Simulation summary

Task: estimate the r2SCAN+rVV10 result for C12H12N2O4 (space group P-1, #2).
Answer: electron density of states mass 6.8 m_e, effective density of conduction states at 300 K 4.4e+20 per cm³, distance to the next conduction band 0.06 eV, hole mass 28 m_e, hole density of states mass 15 m_e and effective density of valence states at 300 K 1.4e+21 per cm³

Q: What does r2SCAN+U+rVV10 give for K2PbCoCl6 (space group P-1)?
A: The electron density of states mass is 8.3 m_e, the effective density of conduction states at 300 K is 6.1e+20 per cm³, the distance to the next conduction band of its spin is 0.42 eV, the hole mass is 2.2 m_e, the hole density of states mass is 2.7 m_e and the effective density of valence states at 300 K is 1.1e+20 per cm³.

Task: estimate the r²SCAN result for rubidium lead oxide (Rb2Pb4O7) (space group P-1, #2).
Answer: electron density of states mass 0.95 m_e, effective density of conduction states at 300 K 2.3e+19 per cm³, distance to the next conduction band 1.07 eV, hole mass 1.8 m_e, hole density of states mass 2.3 m_e and effective density of valence states at 300 K 8.7e+19 per cm³

Task: estimate the r²SCAN result for Li4HfRuO6 (space group C2).
Answer: electron density of states mass 4.6 m_e, effective density of conduction states at 300 K 2.5e+20 per cm³, distance to the next conduction band of its spin 0.12 eV, hole mass 5.8 m_e, hole density of states mass 7.5 m_e and effective density of valence states at 300 K 5.2e+20 per cm³

Task: estimate the r²SCAN result for epsilon-zinc dihydroxide.
Answer: electron density of states mass 0.43 m_e, effective density of conduction states at 300 K 7.1e+18 per cm³, distance to the next conduction band 2.84 eV, hole mass 5.4 m_e, hole density of states mass 5.0 m_e and effective density of valence states at 300 K 2.8e+20 per cm³

Task: estimate the r2SCAN+rVV10 result for Cd3AsI3 (space group Pm).
Answer: electron density of states mass 0.17 m_e, effective density of conduction states at 300 K 1.7e+18 per cm³, distance to the next conduction band 0.89 eV, hole mass 0.44 m_e, hole density of states mass 0.93 m_e and effective density of valence states at 300 K 2.3e+19 per cm³

Q: What does r2SCAN+rVV10 give for cesium neptunium selenide (CsNpSe2) (space group P63/mmc, #194)?
A: The electron density of states mass is 0.70 m_e, the effective density of conduction states at 300 K is 1.5e+19 per cm³, the distance to the next conduction band of its spin is 0.22 eV, the distance to the conduction bottom of the other spin is 0.42 eV, the hole mass is 1.3 m_e and the hole density of states mass is 0.89 m_e.

Task: estimate the r²SCAN result for Sr(HF2)2 (space group Fddd).
Answer: electron density of states mass 0.57 m_e, effective density of conduction states at 300 K 1.1e+19 per cm³, distance to the next conduction band 2.03 eV, hole mass 9.5 m_e, hole density of states mass 8.6 m_e and effective density of valence states at 300 K 6.3e+20 per cm³

Task: estimate the r2SCAN+U result for Zn2V3O8 (space group R-3m).
Answer: electron density of states mass 11 m_e, effective density of conduction states at 300 K 9.2e+20 per cm³, distance to the next conduction band of its spin 0.00 eV, hole mass 4.0 m_e, hole density of states mass 11 m_e and effective density of valence states at 300 K 9.1e+20 per cm³

Q: What does r2SCAN+rVV10 give for Cs2LiAsS4 (space group Fddd, #70)?
A: The electron density of states mass is 1.1 m_e, the effective density of conduction states at 300 K is 2.8e+19 per cm³, the distance to the next conduction band is 0.09 eV, the hole mass is 2.5 m_e, the hole density of states mass is 4.0 m_e and the effective density of valence states at 300 K is 2e+20 per cm³.

Task: estimate the r2SCAN+rVV10 result for C12H22Co5O14 (space group P-1, #2).
Answer: electron density of states mass 15 m_e, effective density of conduction states at 300 K 1.5e+21 per cm³, distance to the next conduction band of its spin 0.02 eV, distance to the conduction bottom of the other spin 0.01 eV, hole mass 47 m_e and hole density of states mass 10 m_e

Q: What does r2SCAN+U give for BaYCuFeO5 (space group P4mm, #99)?
A: The electron density of states mass is 2.3 m_e, the effective density of conduction states at 300 K is 8.7e+19 per cm³, the distance to the next conduction band of its spin is 1.74 eV, the hole mass is 0.59 m_e, the hole density of states mass is 2.6 m_e and the effective density of valence states at 300 K is 1.1e+20 per cm³.

Task: estimate the r²SCAN result for SrCoIO6 (space group P312, #149).
Answer: electron density of states mass 6.1 m_e, effective density of conduction states at 300 K 3.7e+20 per cm³, distance to the next conduction band 0.36 eV, hole mass 14 m_e, hole density of states mass 21 m_e and effective density of valence states at 300 K 2.4e+21 per cm³

Q: What does r2SCAN+U give for calcium uranium fluoride (Ca2UF8) (space group I4/mmm, #139)?
A: The electron density of states mass is 23 m_e, the effective density of conduction states at 300 K is 2.7e+21 per cm³, the distance to the next conduction band of its spin is 0.15 eV, the distance to the conduction bottom of the other spin is 1.11 eV, the hole density of states mass is 33 m_e and the effective density of valence states at 300 K is 4.7e+21 per cm³.

Task: estimate the r²SCAN result for Mg2Si2As3P (space group C2).
Answer: electron density of states mass 0.35 m_e, effective density of conduction states at 300 K 5.3e+18 per cm³, distance to the next conduction band 0.94 eV, hole mass 0.45 m_e, hole density of states mass 0.44 m_e and effective density of valence states at 300 K 7.2e+18 per cm³

Task: estimate the r2SCAN+rVV10 result for potassium magnesium zinc selenide (K2MgZn2Se4) (space group C2/m, #12).
Answer: electron density of states mass 0.23 m_e, effective density of conduction states at 300 K 2.8e+18 per cm³, distance to the next conduction band 0.61 eV, hole mass 1.1 m_e, hole density of states mass 4.0 m_e and effective density of valence states at 300 K 2e+20 per cm³

Task: estimate the r²SCAN result for rubidium sodium zinc oxide (Rb7NaZn2O6) (space group P-1, #2).
Answer: electron density of states mass 0.39 m_e, effective density of conduction states at 300 K 6.2e+18 per cm³, distance to the next conduction band 1.42 eV, hole mass 27 m_e, hole density of states mass 20 m_e and effective density of valence states at 300 K 2.3e+21 per cm³

Task: estimate the r2SCAN+rVV10 result for C10H8Br2N2Zn (space group C2/c, #15).
Answer: electron density of states mass 11 m_e, effective density of conduction states at 300 K 9.5e+20 per cm³, distance to the next conduction band 0.00 eV, hole mass 1.5 m_e, hole density of states mass 4.4 m_e and effective density of valence states at 300 K 2.3e+20 per cm³

Task: estimate the r2SCAN+rVV10 result for Li2CuI4 (space group P-42m).
Answer: electron density of states mass 1.6 m_e, effective density of conduction states at 300 K 5.1e+19 per cm³, distance to the next conduction band of its spin 3.80 eV, hole mass 2.7 m_e, hole density of states mass 5.7 m_e and effective density of valence states at 300 K 3.4e+20 per cm³

Task: estimate the r2SCAN+rVV10 result for C4H12Br4PtS2 (space group P21/c, #14).
Answer: electron density of states mass 2.2 m_e, effective density of conduction states at 300 K 8.2e+19 per cm³, distance to the next conduction band 0.19 eV, hole mass 9.5 m_e, hole density of states mass 11 m_e and effective density of valence states at 300 K 9.6e+20 per cm³

Task: estimate the r2SCAN+rVV10 result for Ba3MgUS6 (space group R-3c).
Answer: electron density of states mass 8.8 m_e, effective density of conduction states at 300 K 6.6e+20 per cm³, distance to the next conduction band of its spin 0.00 eV, distance to the conduction bottom of the other spin 0.63 eV, hole mass 1.5 m_e and hole density of states mass 1.5 m_e

Q: What does r2SCAN+rVV10 give for AlH2Cl3 (space group Cmcm, #63)?
A: The electron density of states mass is 1.6 m_e, the effective density of conduction states at 300 K is 5.2e+19 per cm³, the distance to the next conduction band is 0.76 eV, the hole mass is 3.7 m_e, the hole density of states mass is 4.9 m_e and the effective density of valence states at 300 K is 2.7e+20 per cm³.

Q: What does r2SCAN+rVV10 give for NpHBr6 (space group C2/m, #12)?
A: The electron density of states mass is 13 m_e, the effective density of conduction states at 300 K is 1.1e+21 per cm³, the distance to the next conduction band of its spin is 0.00 eV, the hole mass is 2.2 m_e, the hole density of states mass is 3.0 m_e and the effective density of valence states at 300 K is 1.3e+20 per cm³.

Q: What does r2SCAN+U give for SrMnGe2O6 (space group C2/c)?
A: The electron density of states mass is 0.39 m_e, the effective density of conduction states at 300 K is 6.1e+18 per cm³, the distance to the next conduction band of its spin is 1.41 eV, the hole mass is 16 m_e, the hole density of states mass is 9.8 m_e and the effective density of valence states at 300 K is 7.8e+20 per cm³.